DFT results

formula	system	method	remark	log10 of the uptake selectivity for W(110) over Si3N4 (ratio of rates) at 250 °C	log10 of the uptake selectivity for W(110) over Si3N4 (ratio of rates) at 400 °C	log10 of the uptake selectivity for W(110) over Si3N4 (ratio of rates) at 550 °C
bare W(110) versus amorphous Si3N4 with 4.3 NH2 and 4.3 NH per nm²	initial uptake of MoCl5 after the inhibitor benzotriazole (100 Pa; a layer with a one-molecule gap in each cell wherever it stays), precursor at 10 Pa	transition-state theory on optB88-vdW//r2SCAN+rVV10 (no better than guessing on published processes)	r2SCAN+rVV10 missed its lab check on sticking probabilities; first steps on ideal surfaces, not a film's selectivity; one patch of a glass that a learned potential made; the slab has a lower form; this approach missed its lab check on selectivity; uptake on Si3N4 is rough; uptake on W(110) may be too high	0.0	0.2	0.8